Computed values

Task: estimate the LAK result for B19 IrW (structure optimized with r2SCAN, axes chosen so that c > a > b).
Answer: ballistic conductance per unit area across the (111) plane 0.989 ×10¹⁵ S/m²

Q: What does ωB97M-V//ωB97X-D3(BJ) give for the gas-phase dissociation CuCp(OH2) → Cu(OH2) + Cp (remark: not checked against measurements)?
A: The BDE at 0 K is 3.01 eV.

Q: What does B2GP-PLYP-D3(BJ)//ωB97X-D3(BJ) give for gaseous WCl5(OH2)⁻ (triplet, anion of: aquapentachlorotungsten) (remark: the singlet is spin-contaminated, so the true gap is probably about twice this)?
A: The electronic energy difference (singlet minus triplet) is 0.34 eV.

Task: estimate the HSE06 hybrid DFT result for polar orthorhombic (Pca21) ZrO2 with Si on 6.25% of the cation sites (stress-free, one quasi-random Zr30Si2O64 cell, single domain, axis 1 the long one and 3 along the polarization as counted from fluorite) (remark: not checked against measurements; the polar phase is strongly distorted; uncertain, as one strain is very soft).
Answer: piezoelectric charge coefficient (d33) -7.7 pm/V, piezoelectric charge coefficient (d31) -15.6 pm/V, piezoelectric charge coefficient (d32) -0.3 pm/V, piezoelectric charge coefficient (d15) -122.8 pm/V and piezoelectric charge coefficient (d24) 7.8 pm/V

Q: What does transition-state theory on r2SCAN+rVV10 give for the reaction Cl* + aniline → NHPh* + HCl on Cl-covered α-cristobalite SiO2(101) (Cl coverage 4.9 nm⁻²) (1.63 nm² periodic slab, gas held at 10 Pa) (remark: not checked against measurements)?
A: The Arrhenius activation energy for product desorption into the gas phase at 250 °C is 0.23 eV, the log10 of the prefactor of desorption of the gaseous product in s⁻¹ at 250 °C is 15.0 and the log10 k_des (k_des in s⁻¹) for the gaseous product at 250 °C is 12.8.

Task: estimate the r2SCAN+rVV10//rev-vdW-DF2 result for N(CH3)2 adsorbed on Ir(111) precovered with 9.7 F per nm² (1.03 nm² cell) (remark: the same calculation in rev-vdW-DF2 missed its lab check on clean surfaces).
Answer: reaction energy to form it from the gases CH4, NH3 and H2 0.16 eV and adsorption energy difference from the bare surface (positive if weaker) -1.04 eV

Q: What does HSE06 hybrid DFT give for wurtzite AlN co-doped with Li (16.7% of cation sites) and V (16.7% of cation sites) (cell and ions relaxed to zero stress, single Al32Li8V8N48 SQS cell) (remark: this method missed its lab check; only r2SCAN+rVV10 found the lowest electronic state)?
A: The calculated bandgap energy (counting any defect levels) is 0.66 eV.

Q: What does r2SCAN meta-GGA give for substitutional Ni on the Ga site at a pure-edge threading dislocation (b = a) in GaN (gallium mononitride) [P63mc] (Burgers vector 1/3⟨11-20⟩, line along [0001], glide plane (1-100), core structure: 5/7 ring, one defect per 10.4 Å of line) (remark: this method missed its lab check in Si)?
A: The binding energy of the defect to the dislocation, positive for attraction, Fermi level 51% of the way from VBM to CBM, charge state +1 at the core vs 0 in the bulk is 1.92 eV and the defect–dislocation interaction energy at defect charge q = 0, with attraction counted as positive is 1.88 eV.

Task: estimate the CCSD(T)//ωB97X-D3(BJ) result for the gas-phase electron-impact dissociative ionization MnO(OH) + e⁻ → OH⁺ + MnO + 2e⁻ (remark: not checked against measurements).
Answer: reaction threshold energy from thermochemistry at 0 K 16.66 eV

Q: What does transition-state theory on r2SCAN+rVV10 give for the reaction Mo(CO)6 → Mo(CO)5* + CO* at a full inhibitor layer of acetylacetone (enol) (bound by Hacac → C5H7O2* + ½ H2; 3.3 per nm²) on clean (110) facet of Mo (1.54 nm² periodic slab, gas held at 10 Pa) (remark: not checked against measurements; a by-product's leaving isn't counted; from a constrained structure, not a true saddle; the product can fall back, so it assumes a further step that takes 1 s; with estimated vibrations)?
A: The log10(r_net / s⁻¹) per site at 150 °C, competing reactions neglected is -21.6, the log10(r_net / s⁻¹) per site at 250 °C, competing reactions neglected is -20.4 and the log10(r_net / s⁻¹) per site at 350 °C, competing reactions neglected is -19.5.

Task: estimate the r2SCAN meta-GGA result for an ordered alloy with As on 1 of 8 N sites in AlN [P63mc] (wurtzite structure, neutral Al8N7As cell of symmetry P3m1, in shear on (10-10) along [-12-10], other stresses relaxed).
Answer: strain perpendicular to the slip plane at a shear strain of 17.5% 2.3 %, strain perpendicular to the slip plane at a shear strain of 19.2% 2.6 %, strain perpendicular to the slip plane at a shear strain of 21% 3.0 %, strain perpendicular to the slip plane at a shear strain of 24.5% 3.5 % and strain perpendicular to the slip plane at a shear strain of 28% 4.0 %

Q: What does HSE06 hybrid DFT give for Ag on Si's site in zinc-blende SiGe [F-43m] (an ordered alloy, in its lowest form at each charge) (remark: the spin is unsure; not checked against measurements)?
A: The (0/+1) level relative to the valence band maximum is 0.20 eV, the pressure derivative of the (+1/0) level position above the valence-band maximum is -2 meV/GPa and the pressure coefficient of the (+1/0) transition level relative to the conduction band, as depth below the CBM is -15 meV/GPa.

Q: What does r2SCAN meta-GGA give for a Zn atom (bonded to 4 O at 1.90 to 2.19 Å) in amorphous InGaZnO4 (cooled at 270 K/ps) (defect-free, quenched sample 5) (remark: such values missed their lab check; a learned potential made the glass)?
A: The ⁶⁷Zn NQCC (C_Q) is -31.6 MHz and the quadrupole asymmetry parameter η is 0.72.

Task: estimate the HSE06 on r2SCAN+rVV10 geometries result for monoclinic (P21/c) ZrO2 with Gd on 6.25% of the cation sites, Ge on 3.12% of the cation sites and compensating vacancies on 1.56% of the O sites (stress-free, one quasi-random Zr29Gd2GeO63 cell) (remark: not checked against measurements; 4f levels left out).
Answer: highest occupied level relative to that of the polar Pca2_1 phase, aligned at the anions -0.02 eV and conduction-band offset relative to the polar Pca21 phase (anion-aligned) -0.01 eV

Q: What does r2SCAN+rVV10 give for bare Cu(111) following chlorine adsorption, 9.1 × 10¹⁴ cm⁻² Cl added (0.66 nm² supercell)?
A: The mean Bader charge on adsorbed Cl coordinated to 3 Cu at the fcc site is -0.50 e and the mean Cl–Cu bond distance for Cl adsorbed in an fcc hollow and coordinated to 3 Cu is 2.368 angstrom.

Q: What does HSE06 hybrid DFT give for a Ge-on-Al substitution adjacent to an O-site vacancy (Ge_{Al}–V_{O}) in α-aluminium oxide (charge 0, spin 1/2, about C1 symmetry, nucleus: O with 3 Al at 1.82 to 1.93 Å and 1 Ge at 2.05 Å, 2.05 Å from the atom with the most spin)?
A: The isotropic part of the ¹⁷O hyperfine tensor is -91.5 MHz, the axial component of the ¹⁷O hyperfine tensor, (A∥ − A_iso)/2 is -12.1 MHz, the ¹⁷O quadrupole coupling constant is 2.05 MHz, the η is 0.29, the Voronoi spin population of the atom is 0.075 electrons and the integrated s spin density inside the atomic PAW sphere is 0.010 electrons.